First-principles data

crystal & case & method & remark & result \\
\hline
dissociation step [Au(C$_6$H$_5$N$_3$)(H$_2$O)]⁺ = [Au(C$_6$H$_4$N$_3$)(H$_2$O)] + H⁺ (aqueous) & ligand, in any protonation state: benzotriazole & ωB97M-V/SMD//B3LYP-D4 with 12 explicit outer waters plus a DLPNO-CCSD(T) correction found without them & the same calculation in ωB97M-V/SMD missed its lab check; the method's mean absolute error on like measurements is 1.9 log units & pKa (25 °C) 2.2 \\
[B(C$_6$H$_6$O$_7$)(OH)(H$_2$O)] = [B(C$_6$H$_5$O$_7$)(OH)]⁻ + H$_2$O + H⁺ in water & ligand, in any protonation state: citrate & ωB97M-V/SMD//B3LYP-D4 with 12 explicit outer waters & this method missed its lab check; the method's mean absolute error on like measurements is 1.6 log units & pKa (25 °C) 2.1; standard Gibbs free energy change for the reaction at 25 °C 12.0 kJ/mol \\
dissociation step [Pd(C$_2$H$_4$NO$_2$)(H$_2$O)$_2$]⁺ = [Pd(C$_2$H$_4$NO$_2$)(OH)(H$_2$O)] + H⁺ (aqueous) & ligand, in any protonation state: glycinate & PBE0-D3(BJ)/SMD//B3LYP-D4 with 12 explicit outer waters & the same calculation in ωB97M-V/SMD missed its lab check; the method's mean absolute error on like measurements is 2.2 log units & pKa (25 °C) 4.5 \\
aqueous dissociation ([Hg(C$_2$H$_7$NO)(H$_2$O)$_3$]^2+ = [Hg(C$_2$H$_7$NO)(OH)]^+ + 2 H$_2$O + H^+) & ligand, in any protonation state: ethanolamine & ωB97M-V/C-PCM//B3LYP-D4 with no outer waters and a literature proton hydration energy & the same calculation in ωB97M-V/SMD missed its lab check & pKa (25 °C) -6.1 \\
aqueous-phase conversion of [Pt(C$_2$HO$_4$)(H$_2$O)$_3$]⁺ to [Pt(C$_2$O$_4$)(H$_2$O)$_2$] with release of H$_2$O and H⁺ & ligand, in any protonation state: oxalate & ωB97M-V/SMD//B3LYP-D4 with 12 explicit outer waters & this method missed its lab check; the method's mean absolute error on like measurements is 1.6 log units & pKa (25 °C) -3.9; standard Gibbs free energy change for the reaction at 25 °C -22.2 kJ/mol \\
the aqueous equilibrium [TaO(C6H4O2)(OH)2(H2O)]⁻ ⇌ [TaO(C6H4O2)(OH)3]²⁻ + H⁺ & ligand, in any protonation state: catecholate & r²SCAN-D4/SMD//B3LYP-D4 with no outer waters and a literature proton hydration energy & the same calculation in ωB97M-V/SMD missed its lab check; the method's mean absolute error on like measurements is 4.0 log units & pKa (25 °C) 11.7 \\
the aqueous equilibrium [Mg(C2O4)(H2O)4] ⇌ [Mg(C2O4)(OH)(H2O)3]⁻ + H⁺ & ligand, in any protonation state: oxalate & r²SCAN-D4/SMD//B3LYP-D4 with 12 explicit outer waters & the same calculation in ωB97M-V/SMD missed its lab check; the method's mean absolute error on like measurements is 2.6 log units & pKa (25 °C) 9.9 \\
dissociation step [Sc(C$_6$H$_4$O$_2$)(H$_2$O)$_4$]⁺ = [Sc(C$_6$H$_4$O$_2$)(OH)(H$_2$O)$_3$] + H⁺ (aqueous) & ligand, in any protonation state: catecholate & PBE0-D3(BJ)/SMD//B3LYP-D4 with no outer waters and a literature proton hydration energy & the same calculation in ωB97M-V/SMD missed its lab check; the method's mean absolute error on like measurements is 4.1 log units & pKa (25 °C) 7.0 \\
reaction [Ca(C$_4$H$_5$O$_6$)(H$_2$O)$_7$]⁺ ⇌ [Ca(C$_4$H$_4$O$_6$)(H$_2$O)$_5$] + 2 H$_2$O + H⁺ in aqueous solution & ligand, in any protonation state: L-tartrate & LC-ωPBE-D3(BJ)/SMD//B3LYP-D4 with no outer waters and a literature proton hydration energy & the same calculation in ωB97M-V/SMD missed its lab check; the method's mean absolute error on like measurements is 4.1 log units & pKa (25 °C) -0.1 \\
acid dissociation [Sn(C$_2$H$_3$O$_2$)(OH)$_3$(H$_2$O)$_2$] ⇌ [Sn(C$_2$H$_3$O$_2$)(OH)$_4$(H$_2$O)]⁻ + H⁺ in water & ligand, in any protonation state: acetate & r²SCAN-D4/SMD//B3LYP-D4 with 12 explicit outer waters & the same calculation in ωB97M-V/SMD missed its lab check; the method's mean absolute error on like measurements is 2.6 log units & pKa (25 °C) 3.4 \\
reaction [Fe(C$_4$H$_4$O$_6$)(H$_2$O)$_3$] + H$_2$O ⇌ [Fe(C$_4$H$_4$O$_6$)(OH)(H$_2$O)$_3$]⁻ + H⁺ in aqueous solution & ligand, in any protonation state: L-tartrate & PBE0-D3(BJ)/SMD//B3LYP-D4 with no outer waters and a literature proton hydration energy & the same calculation in ωB97M-V/SMD missed its lab check; the method's mean absolute error on like measurements is 4.1 log units & pKa (25 °C) 12.4 \\
dissociation of [Co(C$_6$H$_5$N$_3$)(H$_2$O)$_5$]³⁺ into [Co(C$_6$H$_5$N$_3$)(OH)(H$_2$O)$_4$]²⁺ and H⁺ in water & ligand, in any protonation state: benzotriazole & ωB97M-V/C-PCM//B3LYP-D4 with no outer waters and a literature proton hydration energy & the same calculation in ωB97M-V/SMD missed its lab check & pKa (25 °C) -10.9 \\
acid dissociation [WO(C$_6$H$_4$O$_2$)(C$_6$H$_5$O$_2$)(OH)] ⇌ [WO(C$_6$H$_4$O$_2$)$_2$(OH)]⁻ + H⁺ in water & ligand, in any protonation state: catecholate & PBE0-D3(BJ)/SMD//B3LYP-D4 with no outer waters and a literature proton hydration energy & the same calculation in ωB97M-V/SMD missed its lab check; the method's mean absolute error on like measurements is 4.1 log units & pKa (25 °C) 0.1 \\
conversion of [Ag(C$_2$O$_4$)(H$_2$O)$_2$]⁻ into [Ag(C$_2$O$_4$)(OH)]²⁻ + H$_2$O + H⁺ in aqueous solution & ligand, in any protonation state: oxalate & DLPNO-CCSD(T)/CBS//B3LYP-D4 plus ωB97M-V/SMD solvation with no outer waters and a literature proton hydration energy & the same calculation in ωB97M-V/SMD missed its lab check; the method's mean absolute error on like measurements is 4.4 log units & pKa (25 °C) 11.9 \\
aqueous-phase conversion of [Fe(C$_5$H$_7$O$_2$)(H$_2$O)$_4$]⁺ to [Fe(C$_5$H$_7$O$_2$)(OH)(H$_2$O)$_2$] with release of H$_2$O and H⁺ & ligand, in any protonation state: acetylacetonate & r²SCAN-D4/SMD//B3LYP-D4 with no outer waters and a literature proton hydration energy & the same calculation in ωB97M-V/SMD missed its lab check; the method's mean absolute error on like measurements is 4.0 log units & pKa (25 °C) 10.9 \\
acid dissociation [Sn(C$_2$H$_4$NO$_2$)(OH)$_3$(H$_2$O)] ⇌ [Sn(C$_2$H$_4$NO$_2$)(OH)$_4$]⁻ + H⁺ in water & ligand, in any protonation state: glycinate & LC-ωPBE-D3(BJ)/SMD//B3LYP-D4 with no outer waters and a literature proton hydration energy & the same calculation in ωB97M-V/SMD missed its lab check; the method's mean absolute error on like measurements is 4.1 log units & pKa (25 °C) 6.3 \\